{"compound": "monoclinic Al6 As5 P1", "space_group": "Cm", "method": "DFT (LDA)", "a-axis lattice constant [Å]": 20.60, "cell parameter along the b axis [Å]": 3.969, "lattice parameter c [Å]": 6.875}
{"compound": "trigonal ordered CdS0.625Se0.375", "space_group": "P3m1", "system": "I substituting for S (I_S) (site 3 of 5), 1 in every 15 substituted", "method": "DFT-r2SCAN", "a-axis lattice constant [Å]": 4.256, "lattice parameter c [Å]": 27.82, "average distance from the dopant site to its 4 nearest neighbors [Å]": 3.029, "relative variation of the volume per atom [%]": 2.381}